Within DFT-r2SCAN, Au4In4Te3Se5 (space group P1) is found to have a formation energy per atom of -0.42 eV atom⁻¹. Mn8 Si1 (space group I4/mmm) was studied in DFT-r2SCAN (remark: doubtful: the cells may be in different spin or electronic states, so their differences needn't come from the stated change), where its mean density of states in a window of roughly ±0.4 eV centred on EF equals 1.137 states/eV per atom. Ti replacing Cd (TiCd) in chalcopyrite CdSiP2 (1 of 10 replaced) was studied in DFT (LDA), where its total spin magnetic moment of the cell equals 2 μB and its largest atomic spin magnetic moment equals 1.686 μB. Neutral interstitial W (W_i) in ordered VW0.5Mo0.5S4 (space group P-6m2) (simulation box of 36 atoms) was studied in rVV10, where its mean density of states in a window of roughly ±0.4 eV centred on EF equals 0.347 states/eV per atom, its near-EF spin polarization equals -13.03 %, its total spin magnetic moment of the cell equals 2.33 μB and its largest atomic spin magnetic moment equals 0.707 μB.